HfNiSb in F-43m, He in an interstitial position (He(i)) by DFT-r2SCAN -> change in total magnetization of the cell upon insertion of one He atom 0.00 μ_B
LuNb3O6 in P6322, interstitial He by DFT-r2SCAN -> change in total magnetization of the cell upon insertion of one He atom 0.00 μ_B
ScNi4As2 in P42/mnm, He in an interstitial position (He(i)) by DFT-r2SCAN -> change in total magnetization of the cell upon insertion of one He atom 0.00 μ_B
Sc5Pd9ZnSn4 in I-4, He in an interstitial position (He(i)) by DFT-r2SCAN -> change in total magnetization of the cell upon insertion of one He atom 0.00 μ_B